DFT results

* wurtzite ZnO (P63mc), Pd on Zn's site, charge -1, spin 1/2, about Cs symmetry, nucleus: Pd with 3 O at 2.10 to 2.31 Å, part of the defect and with the most spin: PBEsol on HSE06 geometries (remark: transition-metal guests' couplings missed their lab check; the orbital term is left out, and may be large) isotropic ¹⁰⁵Pd hyperfine coupling a -81.2 MHz, axial ¹⁰⁵Pd hyperfine coupling b (A∥ = a + 2b) 30.9 MHz